Computed values

MACE-MPA-0 (machine-learned potential) predicts that tetragonal Cd2 Ga1 Li1 S4 in I-4 has a shear modulus (Hill average) of 20.96 GPa, a Young's modulus (Hill average) of 54.73 GPa, an elastic constant C11 of 65.72 GPa, an elastic constant C12 of 40.28 GPa, an elastic constant C13 of 37.45 GPa and an elastic constant C33 of 60.87 GPa.